Task: estimate the HSE result for a Sc_Zr-Ga_Zr pair in monoclinic ZrO2 (charge -1, spin 1/2, about C1 symmetry, nucleus: O with 1 Ga at 2.11 Å, 1 Zr at 2.28 Å and 1 Sc at 2.29 Å, with the most spin) (remark: this charge is never the stable one).
Answer: ¹⁷O A-tensor eigenvalue of smallest magnitude 81.8 MHz, oxygen-17 hyperfine interaction tensor eigenvalue with the middle absolute value 84.4 MHz, ¹⁷O principal hyperfine coupling constant (largest in magnitude) -310 MHz and core correction A1c to the ¹⁷O Fermi-contact hyperfine coupling 112 MHz

Task: estimate the HSE result for a V_O-La_Hf pair in HfZrO4 (No. 7) (polar orthorhombic phase, Hf and Zr in alternate (001) planes, charge -2, spin 1/2, on the O site with 2 Hf and 1 Zr at a mean 2.11 Å, about C1 symmetry, nucleus: O with 2 Hf at 2.06 to 2.16 Å and 1 Zr at 2.12 Å, 4.78 Å from the atom with the most spin).
Answer: ¹⁷O A-tensor eigenvalue of smallest magnitude -5.69 MHz, oxygen-17 hyperfine interaction tensor eigenvalue with the middle absolute value -6.09 MHz, ¹⁷O principal hyperfine coupling constant (largest in magnitude) -12.0 MHz and core correction A1c to the ¹⁷O Fermi-contact hyperfine coupling 1.03 MHz

Task: estimate the HSE result for a H_i-Hf_La pair in hexagonal La2O3 (No. 164) (charge -1, spin 1/2, about Cs symmetry, nucleus: O with 4 La at 2.32 to 2.41 Å, 2.41 Å from the atom with the most spin, mean of 2 alike) (remark: a lower, rearranged state exists; the cell is far too small for this state).
Answer: ¹⁷O A-tensor eigenvalue of smallest magnitude 1.47 MHz, oxygen-17 hyperfine interaction tensor eigenvalue with the middle absolute value 1.62 MHz, ¹⁷O principal hyperfine coupling constant (largest in magnitude) -11.3 MHz and core correction A1c to the ¹⁷O Fermi-contact hyperfine coupling 3.08 MHz

Q: What does HSE give for a N_O-Hf_Y pair in bixbyite Y2O3 (charge -1, spin 1/2, on the Y site with 6 O at a mean 2.28 Å, about C1 symmetry, nucleus: O with 4 Y at 2.22 to 2.29 Å, 4.16 Å from the atom with the most spin)?
A: The ¹⁷O A-tensor eigenvalue of smallest magnitude is -12.5 MHz, the oxygen-17 hyperfine interaction tensor eigenvalue with the middle absolute value is -13.0 MHz, the ¹⁷O principal hyperfine coupling constant (largest in magnitude) is -23.1 MHz and the core correction A1c to the ¹⁷O Fermi-contact hyperfine coupling is 2.11 MHz.

Task: estimate the HSE result for Si on Hf's site next to Sn on Hf's site in monoclinic HfO2 (P21/c) (charge -1, spin 1/2, about C1 symmetry, nucleus: O with 2 Hf at 2.04 to 2.06 Å and 1 Sn at 2.16 Å, 2.16 Å from the atom with the most spin) (remark: this charge is never the stable one).
Answer: ¹⁷O A-tensor eigenvalue of smallest magnitude -21.7 MHz, oxygen-17 hyperfine interaction tensor eigenvalue with the middle absolute value -21.9 MHz, ¹⁷O principal hyperfine coupling constant (largest in magnitude) -46.3 MHz and core correction A1c to the ¹⁷O Fermi-contact hyperfine coupling 6.28 MHz

Task: estimate the HSE result for a Ti_Mg-Ga_Mg pair in MgO (charge 0, spin 1/2, about C2v symmetry, nucleus: O with 4 Mg at 1.90 to 2.15 Å and 1 Ti at 2.05 Å, 2.05 Å from the atom with the most spin, mean of 2 alike) (remark: this charge is never the stable one).
Answer: ¹⁷O A-tensor eigenvalue of smallest magnitude 13.7 MHz, oxygen-17 hyperfine interaction tensor eigenvalue with the middle absolute value 17.1 MHz, ¹⁷O principal hyperfine coupling constant (largest in magnitude) 24.4 MHz and core correction A1c to the ¹⁷O Fermi-contact hyperfine coupling 0.11 MHz

Task: estimate the HSE result for a Hg_Sn center in cassiterite (SnO2) (charge 0, spin 1, about D2h symmetry, nucleus: O with 3 Sn at 2.06 to 2.07 Å, 4.68 Å from the atom with the most spin, mean of 2 alike).
Answer: ¹⁷O A-tensor eigenvalue of smallest magnitude -2.29 MHz, oxygen-17 hyperfine interaction tensor eigenvalue with the middle absolute value -2.30 MHz, ¹⁷O principal hyperfine coupling constant (largest in magnitude) -9.41 MHz and core correction A1c to the ¹⁷O Fermi-contact hyperfine coupling 1.86 MHz

Q: What does HSE give for La on Zr's site next to Y on Zr's site in ZrSiO4 (I41/amd) (charge 0, spin 1, about C1 symmetry, nucleus: O with 1 Si at 1.60 Å, 1 Y at 2.29 Å and 1 La at 2.40 Å, 5.61 Å from the atom with the most spin) (remark: the defect's images may have set the spin's place)?
A: The ¹⁷O A-tensor eigenvalue of smallest magnitude is 19.9 MHz, the oxygen-17 hyperfine interaction tensor eigenvalue with the middle absolute value is 20.4 MHz, the ¹⁷O principal hyperfine coupling constant (largest in magnitude) is -68.3 MHz and the core correction A1c to the ¹⁷O Fermi-contact hyperfine coupling is 25.0 MHz.

Task: estimate the HSE result for Ge-site vanadium in argutite (GeO2) (charge -1, spin 1, about D2h symmetry, nucleus: O with 2 Ge at 1.84 Å and 1 V at 1.97 Å, 1.97 Å from the atom with the most spin, mean of 2 alike).
Answer: ¹⁷O A-tensor eigenvalue of smallest magnitude 3.67 MHz, oxygen-17 hyperfine interaction tensor eigenvalue with the middle absolute value 3.96 MHz, ¹⁷O principal hyperfine coupling constant (largest in magnitude) 6.18 MHz and core correction A1c to the ¹⁷O Fermi-contact hyperfine coupling -1.04 MHz

Task: estimate the HSE result for C on Al's site next to a vacancy of Al in alpha-Al2O3 (R-3c) (charge +2, spin 2, about C1 symmetry, nucleus: O with 4 Al at 1.87 to 1.99 Å, 9.97 Å from the atom with the most spin) (remark: the ground state is unsure).
Answer: ¹⁷O A-tensor eigenvalue of smallest magnitude -0.80 MHz, oxygen-17 hyperfine interaction tensor eigenvalue with the middle absolute value -0.82 MHz, ¹⁷O principal hyperfine coupling constant (largest in magnitude) -18.4 MHz and core correction A1c to the ¹⁷O Fermi-contact hyperfine coupling 4.79 MHz

Task: estimate the HSE result for a V_Hf-Si_Hf pair in hafnon (HfSiO4) (charge 0, spin 1, about C1 symmetry, nucleus: O with 1 Si at 1.70 Å and 1 Hf at 2.37 Å, with the most spin).
Answer: ¹⁷O A-tensor eigenvalue of smallest magnitude 44.7 MHz, oxygen-17 hyperfine interaction tensor eigenvalue with the middle absolute value 45.8 MHz, ¹⁷O principal hyperfine coupling constant (largest in magnitude) -151 MHz and core correction A1c to the ¹⁷O Fermi-contact hyperfine coupling 54.9 MHz

Task: estimate the HSE result for an Os_Ti center in rutile TiO2 (charge +2, spin 1, about C2h symmetry, nucleus: O with 1 Os at 1.95 Å and 2 Ti at 2.00 to 2.01 Å, 1.95 Å from the atom with the most spin, mean of 2 alike).
Answer: ¹⁷O A-tensor eigenvalue of smallest magnitude -5.87 MHz, oxygen-17 hyperfine interaction tensor eigenvalue with the middle absolute value 8.04 MHz, ¹⁷O principal hyperfine coupling constant (largest in magnitude) -14.3 MHz and core correction A1c to the ¹⁷O Fermi-contact hyperfine coupling 8.59 MHz

Q: What does HSE give for a Re_Si center in alpha-quartz SiO2 (charge 0, spin 1/2, about C2 symmetry, nucleus: O with 2 Si at 1.61 to 1.62 Å, 3.47 Å from the atom with the most spin, mean of 2 alike)?
A: The ¹⁷O A-tensor eigenvalue of smallest magnitude is -0.19 MHz, the oxygen-17 hyperfine interaction tensor eigenvalue with the middle absolute value is -0.27 MHz, the ¹⁷O principal hyperfine coupling constant (largest in magnitude) is -1.11 MHz and the core correction A1c to the ¹⁷O Fermi-contact hyperfine coupling is 0.09 MHz.

Task: estimate the HSE result for a Zr_Al-O_N pair in AlN (charge 0, spin 1, about Cs symmetry, nucleus: O with 3 Al at 1.82 to 1.97 Å and 1 Zr at 2.21 Å, part of the defect, 2.21 Å from the atom with the most spin) (remark: the ground state is unsure).
Answer: ¹⁷O A-tensor eigenvalue of smallest magnitude -11.4 MHz, oxygen-17 hyperfine interaction tensor eigenvalue with the middle absolute value -15.6 MHz, ¹⁷O principal hyperfine coupling constant (largest in magnitude) -24.9 MHz and core correction A1c to the ¹⁷O Fermi-contact hyperfine coupling 3.16 MHz